When the rhombohedral YZnAsO(11-20) surface [R-3m, no. 166] (5.9 Å slab) is calculated with HISS (remark: doubtful: it includes the strain energy of another functional's geometry), the specific surface energy is 0.92 J/m2.
We ran DD-RSH-CAM on an As_{O} center (site 4 of 4) in monoclinic BaH2I2O7 [C2/c, no. 15] (substituted fraction x = 1/14) and found that its calculated HOMO-LUMO gap is 2.931 eV, its net spin magnetic moment per cell is 1 Bohr magnetons and its largest local spin magnetic moment μ_spin is 0.376 Bohr magnetons.